{"compound": "bare monoclinic WO₃(001) substrate", "system": "ordered monolayer of the thiol C8H18S (R-SH → RS* + H*, R = octyl, H* on a surface anion), 3.69 molecules per nm², 2 per cell", "method": "rev-vdW-DF2", "remark": "protons moved, so the layer isn't quite the equation's product", "number of gauche bonds in the tails [per cell]": 0, "mean number of bonds to the surface [per molecule]": 1, "mean bond length from the molecule's S to the surface's W [Å]": 2.86}
{"compound": "bare (110) face of molybdenum", "system": "reaction HCOOH → CHO2* + H* (by C-H scission), 1.12 nm² cell, gas at 10 Pa", "method": "transition-state theory on rev-vdW-DF2//r²SCAN+rVV10", "remark": "this method missed its lab check on sticking probabilities", "log10 of the net rate per site in s⁻¹, ignoring competing reactions (150 °C)": 4.6, "log10 of the net rate per site in s⁻¹, ignoring competing reactions (250 °C)": 4.5, "log10 of the net rate per site in s⁻¹, ignoring competing reactions (350 °C)": 4.5, "log10 of the net rate per site in s⁻¹, ignoring competing reactions (450 °C)": 4.5}
{"compound": "gas-phase dissociation AlMe2(iPr) → AlMe2 + iPr", "method": "B2GP-PLYP-D3(BJ)//ωB97X-D3(BJ)", "remark": "not checked against measurements", "bond dissociation energy at 0 K [eV]": 3.00}
{"compound": "2×1-reconstructed Si(001), otherwise Cl-terminated", "system": "reaction Si4H10(g) → Si2H5* + Si2H5* (dissociative adsorption) at the two atoms of one dimer (bare Si and bare Si), 2.36 nm² cell", "method": "RPBE//r²SCAN+rVV10", "remark": "not checked against measurements", "adsorption energy before reaction (negative if bound) [eV]": 0.42, "reaction energy (from the separated reactants to the product) [eV]": -0.98}
{"compound": "reaction Mo(N(CH3)2)3(NH2)* → Mo(HN(CH3)2)(N(CH3)2)2(NH)* on Mo/N-terminated β-Mo2N(001)", "method": "harmonic transition-state theory on rev-vdW-DF2", "remark": "this method missed its lab check on barriers", "log10 of the forward rate constant in s⁻¹ (200 °C)": -1.3, "log10 of the forward rate constant in s⁻¹ (300 °C)": 1.2, "log10 of the forward rate constant in s⁻¹ (400 °C)": 2.9, "log10 of the backward rate constant in s⁻¹ (300 °C)": 2.2}
{"compound": "reaction WO₂H(g) + e⁻ → WO₂⁻(g) + H(g)", "method": "ωB97M-V//ωB97X-D3(BJ)", "remark": "not checked against measurements", "thermochemical threshold energy at 0 K [eV]": 1.14}
{"compound": "InGaZnO₄ in the amorphous state", "system": "O atom (of a hydroxyl; neighbours In at 2.09 Å (which has 5 O), Zn at 2.09 Å (4 O), In at 2.27 Å (6 O); H at 1.001 Å; 1.0 Å from the defect) at interstitial H (charge +1; as a hydroxyl; nearest metals In at 2.4 Å, In at 2.7 Å, Zn at 2.8 Å, Ga at 2.8 Å and In at 2.9 Å), 1 eV broadening, energy scale calibrated to ZnO's measured peak", "method": "r²SCAN with a full core hole", "remark": "not checked against measurements; a learned potential made the glass", "peak cross-section of the O K-edge absorption (1st of 3 peaks) [Mb]": 1.12, "peak cross-section of the O K-edge absorption (2nd of 3 peaks) [Mb]": 0.60, "peak cross-section of the O K-edge absorption (3rd of 3 peaks) [Mb]": 0.40}
{"compound": "bare RuAl(110)", "system": "surface Ru atom (bonded to 6 Al and 4 Ru, and to O of the adsorbate; 0.1 Å above the adsorbate-free surface's top heavy atom; one of 4 alike) beside intact adsorbed RuO4, coverage 1.00 per nm²", "method": "r²SCAN on r²SCAN+rVV10 geometries", "remark": "partly dissociated, with a bond stretched by over 18%; at best metastable, as a reacted form is lower", "Bader charge of Ru (ground state) [e]": -1.40, "Bader charge of Ru (with the core hole, counting its charge) [e]": -1.29}
{"compound": "rutile TiO2", "space_group": "P42/mnm", "system": "Fe on Ti's site, charge +2, spin 2, about Cs symmetry, nucleus: O with 3 Ti at 1.91 to 2.01 Å, 4.09 Å from the atom with the most spin, mean of 2 alike", "method": "hybrid DFT (HSE06)", "principal ¹⁷O hyperfine value (smallest in size) [MHz]": 0.02, "principal ¹⁷O hyperfine value (middle in size) [MHz]": -0.05, "principal ¹⁷O hyperfine value (largest in size) [MHz]": -2.98, "core-polarization part of the isotropic ¹⁷O hyperfine coupling [MHz]": 0.71}
{"compound": "amorphous In-Ga-Zn-O (In:Ga:Zn = 1:2:1)", "system": "O atom (bonded to 1 In and 2 Ga at 1.83 to 2.22 Å), defect-free, quenched sample 4", "method": "HSE06 on r²SCAN geometries", "remark": "such values missed their lab check; a learned potential made the glass", "quadrupole coupling C_Q of ¹⁷O [MHz]": 5.44}
{"compound": "splitting of the silicon model compound Si(SiH₃)(OH)₂-SiH₃ at the Si-Si bond by the NH₂O⁻ anion in water", "system": "3 further explicit waters, etchant at 1 mol/L, associative path", "method": "ωB97M-V/SMD//B3LYP-D4", "remark": "this method missed its lab check; the change with temperature is unreliable", "Gibbs energy barrier at 80 °C (largest rise from the reactants or any minimum reached first) [kJ/mol]": 33.3, "log10 of the Eyring rate per bond in s⁻¹ (80 °C, 1 mol/L of etchant)": 7.9}
{"compound": "low-cristobalite SiO₂(101) (single-silanol coverage: 4.9 nm⁻²)", "system": "band of the skeletal bend at N bonded to two C and Mo (mixed with the skeletal bend at Mo bonded to three N and O; one mode per cell) at the reacting site after the step O-H* + Mo(NtBu)2(NMe2)2 → O-Mo(NtBu)2(NMe2)* + HNMe2, 1.6 nm² cell", "method": "DFT (PBEsol)", "remark": "such values missed their lab check in r2SCAN+rVV10; the product may have lower forms", "harmonic wavenumber [cm-1]": 321}
{"compound": "oxidative addition Co(CO)₂(NO)(g) + SiH₂Cl₂(g) → CoH(SiHCl₂)(CO)₂(NO)(g)", "method": "PW6B95-D3(BJ)//ωB97X-D3(BJ)", "remark": "the same calculation in ωB97M-V missed its lab check on activation energies; the saddle lies below the product; spin-contaminated; part of the path wasn't followed, so the barrier may be higher", "transition-state enthalpy at 298 K (relative to the separated reactants, singlet path) [kJ/mol]": -48.0}
{"compound": "C–Re pair (neutral atoms, isolated)", "system": "lowest electronic state found, spin-unrestricted", "method": "scalar-relativistic Hartree-Fock", "remark": "unlike r2SCAN's", "net number of unpaired spins (0.9 Å apart)": 3}
{"compound": "second transition structure along the aqueous pathway for HF-facilitated Si–N scission by water in silicon nitride modeled as a Si(OH)₃-NHSiH₃ cluster", "system": "3 further explicit waters, etchant at 1 mol/L, associative path; at this point: Si-N breaks and H transfer", "method": "B3LYP-D4/C-PCM", "Si-N distance (bond to the leaving group) [Å]": 2.436, "magnitude of the imaginary frequency [cm-1]": 182}
{"compound": "one extra H2O molecule (intact or dissociated into two OH groups) in amorphous In-Ga-Zn-O (In:Ga:Zn = 2:3:1)", "system": "at a site beside a void where it rests at charge 0 as two hydroxyls, with O bonded to Ga at 1.92 Å, In at 2.26 Å, and O bonded to Ga at 1.85 Å, In at 2.28 Å, Fermi level at the conduction band minimum, against water vapour", "method": "hybrid DFT (HSE06)", "remark": "a learned potential made the glass; not checked against measurements, and a related check on crystals missed; without dispersion; one site in one model", "formation energy (charge 0) [eV]": -1.03}